r2SCAN+rVV10 gives Li_i in alpha-As2Te3 a shortest Li–As bond length, q = +1 of 2.65 Å.
DFT-HSE06 predicts that Li_Ga in CuAu-I Ga0.5Al0.5As (ordered phase of the alloy) has a shortest Li–As bond length, q = 0 of 2.41 Å, a magnitude of the Li displacement from its lattice site for defect charge 0 of 0.01 Å, a shortest Li–As bond length, q = -1 of 2.43 Å and a magnitude of the Li displacement from its lattice site for defect charge -1 of 0.01 Å.